| formula | symmetry | functional | max. Γ phonon freq. (computed cell) [cm-1] | ΔE_mix vs. F-43m CdS and F-43m CdTe [meV per atom] |
|---|---|---|---|---|
| Cd4TeS3 | P-43m | Stillinger-Weber (force field) | 366.4 | 33.92 |